DFT results

1. Ir2NiO6 (P42/mnm, #136), (100) facet, 4.4 Å thick: DFT (PBEsol) (remark: doubtful) surface formation energy 1.74 J m⁻²
2. TiAl5 (C2/m), (010) surface, 12.8 Å film: rev-vdW-DF2 (remark: doubtful: it includes the strain energy of another functional's geometry) surface formation energy 0.99 J m⁻²
3. ReTe2 (Pa-3), (001) surface, 6.5 Å film: vdW-DF2 (remark: doubtful: it includes the strain energy of another functional's geometry) surface formation energy 0.28 J m⁻²
4. BaAuO2 (P63/mmc), (11-20) surface, 10.5 Å film: WC (remark: doubtful: it includes the strain energy of another functional's geometry) surface formation energy 0.45 J m⁻²
5. Ag2Ga2SSe3 (C2, #5), (100) facet, 16.3 Å thick: DFT (r2SCAN) surface formation energy 0.66 J m⁻²
6. VCo4Ga3 (I4/mmm, #139), (100) facet, 4.0 Å thick: DFT (r2SCAN) (remark: doubtful) surface formation energy 1.87 J m⁻²
7. PdZn3 (I4/mmm, #139), (100) facet, 9.4 Å thick: SG4 (remark: doubtful: it includes the strain energy of another functional's geometry) surface formation energy 1.42 J m⁻²
8. Mg3PtAu2 (P4/mmm), (101) surface, 6.0 Å film: DFT (PBEsol) surface formation energy 1.30 J m⁻²